* CaO4PdSc (C2/c, monoclinic): r²SCAN (remark: With all its spins parallel, the crystal lies 111 meV per spin above this order in r2SCAN, which is far more than in the model. So its spins don't follow the model, and none of these values can be relied on) θCW -143 K
* GaLi4O6Ru (C2, monoclinic): r²SCAN θCW -137 K
* Cu5O12P2 (P-1, triclinic): r²SCAN θCW -92 K
* ordered Cs1.5Rb0.5OsO4 (P-3m1, trigonal): r²SCAN θCW -17 K